Simulation summary

Calculations on an O atom (bonded to 1 In, 2 Ga and 1 Zn; 2.78 Å from the defect) at an O vacancy holding one H (charge -1; as H on metal; the missing O was bonded to 2 Ga and 1 Zn; nearest metals Ga at 1.6 Å, Zn at 1.7 Å, Ga at 2.1 Å, Ga at 3.1 Å and Zn at 3.5 Å) in InGaZnO4 quenched into the amorphous state at 3 K ps⁻¹ with r²SCAN (remark: not checked against measurements; a learned potential made the glass; it may ionize in a larger cell; metals trap two of the electrons, and in HSE06 such forms are almost never as stable as charge +1; without the cell's charged background, about 0.2 eV higher per unit of positive charge; with the core hole its sign may differ) yield an initial-state O 1s binding-energy shift (relative to its element's mean in the defect-free film) of -0.08 eV and an initial-state O 1s binding-energy shift (relative to the same atom without the defect) of -0.07 eV.